Computed values

Cs2CdSeSO6 in No. 166, R-3m-type order, 0% pairs of dissimilar atoms by PBE0 (remark: doubtful: it includes the strain energy of another functional's geometry) => total energy with respect to the R3m-ordered phase 2.797 meV per atom
wurtzite ZnS in P63mc by PET-OMat-S (machine-learned potential) => lowest zone-center optical phonon frequency (negative if imaginary) 75.00 1/cm